First-principles data

Crystal  System  Method  Remark  r(O-Hf) at the TS, bond formed [angstrom]  r(B-F) at the TS, bond formed [angstrom]  B-O separation at the saddle point (bond broken in the reaction) [angstrom]  F-Hf separation at the saddle point (bond broken in the reaction) [angstrom]  Minimum possible magnitude of the TS imaginary frequency [1/cm]
fluorinated monoclinic HfO2(-111), with 18.3 F per nm²  ligand transfer F* + B(OCH3)3 → OCH3* + BF(OCH3)2, which hands OCH3 to a top Hf atom (originally bonded to 5 F and 3 O), 1.31 nm² cell  r2SCAN+rVV10  the starting site has a lower form; the surface is metastable, as it has a lower form  1.95  1.41  2.08  2.31  139